| compound | symmetry | system | functional | remark | log10 diffusivity (m²/s, T = 100 °C) | log10 diffusivity (m²/s, T = 400 °C) | log10 diffusivity (m²/s, T = 800 °C) | diffusion E_a (local Arrhenius slope, 400 °C) [eV] | log10 D_0 (D_0 in m²/s, T = 400 °C) |
|---|---|---|---|---|---|---|---|---|---|
| hexagonal VSi2 | #180 | O_i migration, direction of maximum diffusivity, which lies in the (001) plane | r2SCAN + harmonic transition-state theory | not checked against measurements; a lower path may have been missed | -12.7 | -10.3 | -9.1 | 0.42 | -7.2 |
| cubic Mo3Si | #223 | Cl_i migration | RPBE + harmonic transition-state theory on rescaled r2SCAN geometries and vibrations | not checked against measurements; one hop wasn't confirmed by a DFT saddle, so a barrier may be higher; most of the impurity would be trapped at vacancies, so a measured diffusivity would be lower | -9.4 | -8.4 | -8.0 | 0.15 | -7.3 |